When HfCl4 adsorbed on a full inhibitor layer of (dimethylamino)trimethylsilane (bound by SiMe3(NMe2) + H* → SiC3H9* + C2H7N; 2.7 per nm²), less one molecule per cell, on amorphous WO3 slab with a surface OH density of 4.1 per nm², modeling the native oxide on tungsten (1.46 nm² periodic slab, gas held at 10 Pa) is calculated with transition-state theory on r2SCAN+rVV10 (remark: not checked against measurements; one patch of a glass that a learned potential made; with estimated vibrations), the log10 of the equilibrium fractional coverage by the intact molecule, ignoring reactions (250 °C) is -3.0.
We ran transition-state theory on optB88-vdW//r2SCAN+rVV10 on (cyclopentadienyl)tris(dimethylamido)hafnium adsorbed on a full inhibitor layer of butyltrihydroxysilane (bound by Si(nBu)(OH)3 + H* → SiC4H11O2* + H2O; 2.8 per nm²), less one molecule per cell, on a-SiO2 (4.1 OH/nm²) (1.45 nm² periodic slab, gas held at 10 Pa) (remark: not checked against measurements; a better pose may have been missed; one patch of a glass that a learned potential made; the slab has a lower form; with estimated vibrations) and found that its log10 of the equilibrium fractional coverage by the intact molecule, ignoring reactions (250 °C) is -4.5.
We ran transition-state theory on ωB97M-V//r2SCAN+rVV10 on (cyclopentadienyl)tris(dimethylamido)hafnium adsorbed on a full inhibitor layer of butyltrihydroxysilane (bound by Si(nBu)(OH)3 + OH* → SiC4H11O3* + H2O; 4.2 per nm²) on a-HfO2 (6.7 OH/nm²) (1.19 nm² periodic slab, gas held at 10 Pa) (remark: not checked against measurements; one patch of a glass that a learned potential made; the reference layer relaxed to a lower form; with estimated vibrations) and found that its log10 of the equilibrium fractional coverage by the intact molecule, ignoring reactions (250 °C) is -6.8.
We ran transition-state theory on r2SCAN+rVV10 on MoCl5 adsorbed on a full inhibitor layer of bis(dimethylamino)dimethylsilane (bound by SiMe2(NMe2)2 → SiC6H17N2* + ½ H2; 1.2 per nm²), less one molecule per cell, on bare Pt(111) (1.67 nm² cell, gas at 10 Pa) (remark: not checked against measurements; with estimated vibrations) and found that its log10 of the equilibrium fractional coverage by the intact molecule, ignoring reactions (400 °C) is 0.0.
We ran transition-state theory on optB88-vdW//r2SCAN+rVV10 on tetrakis(dimethylamido)molybdenum adsorbed on a full inhibitor layer of acetic acid (bound by AcOH → C2H3O2* + ½ H2; 5.6 per nm²), less one molecule per cell, on pristine (100) surface of TiN (1.78 nm² periodic slab, gas held at 10 Pa) (remark: not checked against measurements; its electronic state is in doubt; with estimated vibrations) and found that its log10 of the equilibrium fractional coverage by the intact molecule, ignoring reactions (250 °C) is -2.9.
When methoxytrimethylsilane adsorbed on bare copper(111) (0.88 nm² periodic slab, gas held at 10 Pa) is calculated with transition-state theory on rev-vdW-DF2//r2SCAN+rVV10 (remark: this method missed its lab check on desorption), the log10 of the equilibrium fractional coverage by the intact molecule, ignoring reactions (250 °C) is -9.2.
We ran transition-state theory on rev-vdW-DF2//r2SCAN+rVV10 on tricarbonyl(cycloheptatriene)molybdenum adsorbed on a full inhibitor layer of aniline (bound by aniline → C6H6N* + ½ H2; 2.6 per nm²) on bare Mo(110) (1.54 nm² cell, gas at 10 Pa) (remark: not checked against measurements; its electronic state is in doubt; with estimated vibrations) and found that its log10 of the equilibrium fractional coverage by the intact molecule, ignoring reactions (250 °C) is -8.9.
When MoO2Cl2 adsorbed on a full inhibitor layer of aniline (bound by aniline → C6H6N* + ½ H2; 1.9 per nm²), less one molecule per cell, on bare ruthenium(0001) (1.57 nm² periodic slab, gas held at 10 Pa) is calculated with transition-state theory on r2SCAN+rVV10 (remark: not checked against measurements; with estimated vibrations), the log10 of the equilibrium fractional coverage by the intact molecule, ignoring reactions (400 °C) is 0.0.
We ran transition-state theory on optB88-vdW//r2SCAN+rVV10 on (ethylcyclopentadienyl)(pyrrolyl)ruthenium adsorbed on a full inhibitor layer of acetic acid (bound by AcOH + NH2* → C2H3O2* + NH3; 4.3 per nm²) on a-Si3N4 with 4.3 NH2/nm² and 4.3 NH/nm² (1.16 nm² periodic slab, gas held at 10 Pa) (remark: not checked against measurements; one patch of a glass that a learned potential made; the slab has a lower form; with estimated vibrations) and found that its log10 of the equilibrium fractional coverage by the intact molecule, ignoring reactions (250 °C) is -4.8.
We ran transition-state theory on rev-vdW-DF2//r2SCAN+rVV10 on Mo(CO)6 adsorbed on a full inhibitor layer of methanethiol (bound by MeSH → CH3S* + ½ H2; 8.1 per nm²) on bare tungsten(110) (1.48 nm² periodic slab, gas held at 10 Pa) (remark: not checked against measurements; with estimated vibrations) and found that its log10 of the equilibrium fractional coverage by the intact molecule, ignoring reactions (250 °C) is -10.1.
We ran transition-state theory on rev-vdW-DF2//r2SCAN+rVV10 on MoCl5 adsorbed on a full inhibitor layer of acetic acid (bound by AcOH → C2H3O2* + ½ H2; 6.8 per nm²), less one molecule per cell, on bare cobalt(0001) (1.47 nm² periodic slab, gas held at 10 Pa) (remark: not checked against measurements; it binds more strongly between the inhibitors; the adsorbed precursor is ionized, so this holds only at about one per cell; with estimated vibrations) and found that its log10 of the equilibrium fractional coverage by the intact molecule, ignoring reactions (400 °C) is -2.8.
When MoO2Cl2 adsorbed on a full inhibitor layer of 1-octanethiol (bound by OctSH + OH* → C8H17S* + H2O; 4.5 per nm²), less one molecule per cell, on a-Al2O3 (7.2 OH/nm²) (1.11 nm² periodic slab, gas held at 10 Pa) is calculated with transition-state theory on optB88-vdW//r2SCAN+rVV10 (remark: not checked against measurements; one patch of a glass that a learned potential made; the slab has a lower form; with estimated vibrations), the log10 of the equilibrium fractional coverage by the intact molecule, ignoring reactions (400 °C) is -8.2.
We ran transition-state theory on r2SCAN+rVV10 on HfCl4 adsorbed on a full inhibitor layer of acetic acid (bound by AcOH + OH* → C2H3O2* + H2O; 5.6 per nm²) on Cu2O(100) with 5.6 bridging OH per nm² (a model of copper's native oxide) (1.43 nm² cell, gas at 10 Pa) (remark: not checked against measurements; with estimated vibrations) and found that its log10 of the equilibrium fractional coverage by the intact molecule, ignoring reactions (250 °C) is 0.0.
When tetrakis(dimethylamido)hafnium adsorbed on a full inhibitor layer of (dimethylamino)trimethylsilane (bound by SiMe3(NMe2) + H* → SiC3H9* + C2H7N; 3.4 per nm²) on a-InGaZnO4 (6.9 OH/nm²) (1.16 nm² periodic slab, gas held at 10 Pa) is calculated with transition-state theory on optB88-vdW//r2SCAN+rVV10 (remark: not checked against measurements; one patch of a glass that a learned potential made; the slab has a lower form; with estimated vibrations), the log10 of the equilibrium fractional coverage by the intact molecule, ignoring reactions (250 °C) is -7.8.
We ran transition-state theory on r2SCAN+rVV10 on MoO2Cl2 adsorbed on a full inhibitor layer of butanethiol (bound by BuSH + OH* → C4H9S* + H2O; 3.0 per nm²) on hydroxylated m-ZrO2(-111), bridging OH coverage 4.5 nm⁻² (1.33 nm² periodic slab, gas held at 10 Pa) (remark: not checked against measurements; with estimated vibrations) and found that its log10 of the equilibrium fractional coverage by the intact molecule, ignoring reactions (400 °C) is 0.0.
We ran transition-state theory on optB88-vdW//r2SCAN+rVV10 on MoO2Cl2 adsorbed on a full inhibitor layer of butanethiol (bound by BuSH → C4H9S* + H*; 5.1 per nm²) on bare C54-TiSi2(001) (1.57 nm² cell, gas at 10 Pa) (remark: not checked against measurements; the slab has a lower form; with estimated vibrations) and found that its log10 of the equilibrium fractional coverage by the intact molecule, ignoring reactions (400 °C) is -7.6.